Simulation summary

According to r2SCAN meta-GGA, InCd$_2$AgS$_4$ (Pmn2$_1$) has a net magnetization of 0.0 μB/atom. At the r²SCAN+U level, Ni$_4$SrO$_8$ (C2/m) (remark: the magnetic order is undecided) shows a net magnetization of 0.2 μB/atom.